Computed values

When the gas-phase dissociative ionization e⁻ + Zr(MeCp)(OMe) → Zr(OMe)⁺ + MeCp + 2 e⁻ is calculated with B2GP-PLYP-D3(BJ)//ωB97X-D3(BJ) (remark: not checked against measurements), the reaction threshold energy from thermochemistry at 0 K is 10.50 eV.

We ran r2SCAN-D4//ωB97X-D3(BJ) on the gas-phase dissociative ionization e⁻ + HiPr-fmd → CH3CHNHCHNCH(CH3)2 + CH3⁺ + 2 e⁻ (parent molecule: N,N'-diisopropylformamidine) and found that its reaction threshold energy from thermochemistry at 0 K is 13.21 eV.

When gas-phase negative ion formation via e⁻ + MoCl₄Br → MoCl₄⁻ + Br is calculated with r2SCAN-D4//ωB97X-D3(BJ) (remark: not checked against measurements), the reaction threshold energy from thermochemistry at 0 K is -1.00 eV.

We ran B2GP-PLYP-D3(BJ)//ωB97X-D3(BJ) on the gas-phase dissociative ionization e⁻ + GeCl3(OMe) → GeCl2(OMe)⁺ + Cl + 2 e⁻ (remark: not checked against measurements) and found that its reaction threshold energy from thermochemistry at 0 K is 11.83 eV.

We ran ωB97M-V//ωB97X-D3(BJ) on the gas-phase ion-pair formation e⁻ + Ir(Me-amd)(C2H4)2 → Ir(Me-amd)(C2H4)⁻ + C2H4⁺ + e⁻ (Me-amd: N,N'-dimethylacetamidinato) (remark: not checked against measurements) and found that its reaction threshold energy from thermochemistry at 0 K is 11.31 eV.

When the gas-phase electron-impact dissociative ionization e + HOCl → OH⁺ + Cl + 2e is calculated with B2GP-PLYP-D3(BJ)//ωB97X-D3(BJ) (remark: not checked against measurements), the reaction threshold energy from thermochemistry at 0 K is 15.13 eV.

We ran B2GP-PLYP-D3(BJ)//ωB97X-D3(BJ) on the ionizing electron–Co(SiH₃)(CO)₂ collision in the gas phase that yields the Co(CO)₂ cation, a neutral SiH₃ fragment and 2 free electrons (remark: not checked against measurements; a ground state's spin is unsure) and found that its reaction threshold energy from thermochemistry at 0 K is 8.77 eV.

When the gas-phase dissociative ionization e⁻ + ZnMe(SH) → Zn(SH) + CH3⁺ + 2 e⁻ is calculated with ωB97M-V//ωB97X-D3(BJ) (remark: not checked against measurements), the reaction threshold energy from thermochemistry at 0 K is 12.89 eV.

When the gas-phase dissociative ionization e⁻ + MoCl3(NMe2) → MoCl2(NMe2) + Cl⁺ + 2 e⁻ is calculated with r2SCAN-D4//ωB97X-D3(BJ) (remark: not checked against measurements), the reaction threshold energy from thermochemistry at 0 K is 16.65 eV.

We ran ωB97M-V//ωB97X-D3(BJ) on the gas-phase dissociative electron attachment e⁻ + GeMeCl2 → GeMeCl⁻ + Cl (remark: not checked against measurements) and found that its reaction threshold energy from thermochemistry at 0 K is 1.60 eV.

When the gas-phase ion-pair formation e⁻ + WCl5(OMe2) → WCl4(OMe2)⁺ + Cl⁻ + e⁻ is calculated with ωB97M-V//ωB97X-D3(BJ) (remark: not checked against measurements), the reaction threshold energy from thermochemistry at 0 K is 6.63 eV.

When the gas-phase dissociative electron attachment e⁻ + SiF2(OtBu) → SiF(OtBu)⁻ + F is calculated with B2GP-PLYP-D3(BJ)//ωB97X-D3(BJ) (remark: not checked against measurements), the reaction threshold energy from thermochemistry at 0 K is 4.66 eV.

When the gas-phase dissociative electron attachment e⁻ + P2 → P⁻ + P (parent molecule: diphosphorus) is calculated with B2GP-PLYP-D3(BJ)//ωB97X-D3(BJ) (remark: not checked against measurements), the reaction threshold energy from thermochemistry at 0 K is 4.21 eV.

We ran PBE0-D3(BJ)//ωB97X-D3(BJ) on the gas-phase dissociative electron attachment e⁻ + B(vinyl)3 → B(vinyl)2 + C2H3⁻ (remark: not checked against measurements) and found that its reaction threshold energy from thermochemistry at 0 K is 3.82 eV.

We ran r2SCAN-D4//ωB97X-D3(BJ) on gas-phase negative ion formation via e⁻ + TiOBr → TiO⁻ + Br (remark: not checked against measurements) and found that its reaction threshold energy from thermochemistry at 0 K is 3.03 eV.

We ran PBE0-D3(BJ)//ωB97X-D3(BJ) on the gas-phase dissociative electron attachment e⁻ + SiH(OMe)3 → Si(OMe)3⁻ + H (remark: not checked against measurements) and found that its reaction threshold energy from thermochemistry at 0 K is 2.61 eV.

When the gas-phase dissociative electron attachment e⁻ + W(vinyl)Cl5 → WCl5⁻ + C2H3 is calculated with PBE0-D3(BJ)//ωB97X-D3(BJ) (remark: not checked against measurements), the reaction threshold energy from thermochemistry at 0 K is -1.88 eV.

When the dissociative attachment process e + InH₂(PH₃) → H⁻ + InH(PH₃) in the gas phase is calculated with r2SCAN-D4//ωB97X-D3(BJ) (remark: not checked against measurements), the reaction threshold energy from thermochemistry at 0 K is 1.02 eV.

We ran ωB97M-V//ωB97X-D3(BJ) on the gas-phase dissociative ionization e⁻ + AsEt → As + C2H5⁺ + 2 e⁻ (remark: not checked against measurements) and found that its reaction threshold energy from thermochemistry at 0 K is 10.25 eV.

When the gas-phase dissociative ionization e⁻ + ZrF4(NCMe) → ZrF4 + MeCN⁺ + 2 e⁻ (NCMe: acetonitrile) is calculated with r2SCAN-D4//ωB97X-D3(BJ) (remark: not checked against measurements), the reaction threshold energy from thermochemistry at 0 K is 12.43 eV.

When the dissociative attachment process e + SbOBr → Br⁻ + SbO in the gas phase is calculated with PBE0-D3(BJ)//ωB97X-D3(BJ) (remark: not checked against measurements), the reaction threshold energy from thermochemistry at 0 K is -0.34 eV.

We ran CCSD(T)//ωB97X-D3(BJ) on gas-phase negative ion formation via e⁻ + WO₂Br → WOBr⁻ + O (remark: not checked against measurements; some of this molecule's thresholds have a large triples correction; a ground state's spin is unsure) and found that its reaction threshold energy from thermochemistry at 0 K is 5.19 eV.

When the fragmentation of gaseous ZrF₃(NH₂) into ZrF₃ and NH₂⁻ upon electron capture is calculated with PBE0-D3(BJ)//ωB97X-D3(BJ) (remark: not checked against measurements), the reaction threshold energy from thermochemistry at 0 K is 3.71 eV.

We ran r2SCAN-D4//ωB97X-D3(BJ) on the gas-phase electron-impact dissociative ionization SnOBr₂ + e⁻ → Br⁺ + SnOBr + 2e⁻ (remark: not checked against measurements) and found that its reaction threshold energy from thermochemistry at 0 K is 14.22 eV.